Computed values

Mg₆Ga₃Si₂Ge (C2), (001) in-plane biaxial strain of -2.4% by r²SCAN => a 8.684 angstrom, lattice parameter b 9.328 angstrom, cell length c 5.794 angstrom, density ρ 3.569 g/cm3, average nearest-neighbor distance 2.550 angstrom, smallest first-neighbour distance of magnesium 2.636 angstrom
CoCuSn4 (P4/mmm) by r²SCAN => a 4.428 angstrom, cell length c 6.286 angstrom, density ρ 8.049 g/cm3, average nearest-neighbor distance 2.696 angstrom
KNaLi₂S₂ (P4mm) by r²SCAN => a 4.159 angstrom, cell length c 6.860 angstrom, density ρ 1.961 g/cm3, average nearest-neighbor distance 2.663 angstrom
Zn₅S₂SeTe₂ (R3m), uniaxially strained by +0.5% along [11̄00] by HSE06 => a 4.097 angstrom, cell length c 50.01 angstrom, density ρ 4.986 g/cm3, average nearest-neighbor distance 2.455 angstrom, smallest first-neighbour distance of tellurium 2.582 angstrom, distance from Te to its farthest first-shell neighbor 2.658 angstrom